- ZnZr6Te2 (P-62m), (10-10) face: the study of adsorption in BEEF-vdW (on RPBE's structures) spread of the adsorption energy of H over BEEF-vdW's ensemble 0.08 eV
- GaZnLa (P6_3/mmc): r2SCAN formation energy -0.60 eV/atom
- In5La3 (Cmcm): r²SCAN+rVV10 volume 29.1 Å³/atom
- In32P31F (P-43m), (211) face: r²SCAN+rVV10 (remark: perhaps lowered by a distortion) surface energy 0.99 J/m2
- Be3SrO4 (P-62c): HSE06 theoretical band gap 5.72 eV
- IrCrO4 (I4_1md): r2SCAN (remark: the magnetic order is undecided) net magnetic moment 0.19 μB/atom
- ZrSc3O (Cm), (20-1) face: r²SCAN+rVV10 surface energy 1.63 J/m2
- Ga2Au3Rb (Pnma), (110) face: r2SCAN surface energy 0.60 J/m2